Calculated properties

Within DFT-PBEsol, a substitutional bismuth impurity at the tellurium site in MgTe (magnesium telluride) (Cmc21) (doped at 1 in 16, biaxially strained by +1.5% in the (10-10) plane) is found to have a M_tot per cell of 1 μB and a maximum spin magnetic moment on a single atom of 0.209 μB.
Within DFT (LDA), a substitutional cadmium impurity at the gallium site (site 2 of 3) in ordered In0.5Ga1.5O3 (R3) (on 1 of 12 sublattice sites) is found to have a M_tot per cell of 1 μB and a maximum spin magnetic moment on a single atom of 0.090 μB.
A neutral Al vacancy (6-fold site) in InGaAl2O6 (Cm) (30-atom cell) was studied in DFT-PBEsol, where its M_tot per cell equals 2.999 μB and its maximum spin magnetic moment on a single atom equals 0.543 μB.
Sn substituting for Al in wurtzite AlAs (P63mc) (1 in 24) was studied in DFT (r2SCAN) (remark: doubtful), where its M_tot per cell equals 0.500 μB and its maximum spin magnetic moment on a single atom equals 0.062 μB.
Within DFT-PBEsol, a neutral germanium vacancy defect (6-fold site) in ordered Sn0.5Ge2.5N4 (F-43m) (calculated in a cell of 28 atoms) (remark: doubtful: the moment doesn't fit the electron count, so bands are partly filled on this k-mesh) is found to have a M_tot per cell of 1.895 μB and a maximum spin magnetic moment on a single atom of 0.326 μB.
Within rev-vdW-DF2, a neutral phosphorus vacancy defect in NiPS3 (nickel thiophosphate) (C2/m) (calculated in a cell of 30 atoms) is found to have a M_tot per cell of 3 μB and a maximum spin magnetic moment on a single atom of 0.784 μB.
Within LDA+U, a neutral sodium vacancy defect (site 3 of 3) in Na14Mn2O9 (P-3) (calculated in a cell of 25 atoms) is found to have a M_tot per cell of 9 μB and a maximum spin magnetic moment on a single atom of 4.424 μB.
Within DFT-PBE, Sb substituting for Se (next to 6 Pb) in Pb3CdSe2Te2 (R3m) (12.5% Sb) (remark: doubtful: the moment doesn't fit the electron count, so bands are partly filled on this k-mesh) is found to have a M_tot per cell of 0.519 μB and a maximum spin magnetic moment on a single atom of 0.101 μB.
A neutral fluorine vacancy defect in α-aluminum trifluoride (R-3c) (calculated in a cell of 32 atoms) was studied in DFT (LDA), where its M_tot per cell equals 1 μB and its maximum spin magnetic moment on a single atom equals 0.539 μB.
A substitutional fluorine impurity at the oxygen site (1-fold site) in PbTi2SnO6 (P4mm) (16.7% F doping) was studied in rSCAN, where its M_tot per cell equals 1 μB and its maximum spin magnetic moment on a single atom equals 0.768 μB.
P substituting for S in PtS2 (P-3m1) (under -0.8% of biaxial strain in the (0001) plane, 1 in 18) was studied in DFT-PBEsol (remark: doubtful), where its M_tot per cell equals 0.000 μB and its maximum spin magnetic moment on a single atom equals 0.000 μB.
Within DFT-PBEsol, a neutral bismuth self-interstitial in LaSc2BiO6 (R3) (calculated in a cell of 30 atoms) is found to have a M_tot per cell of 0.998 μB and a maximum spin magnetic moment on a single atom of 0.306 μB.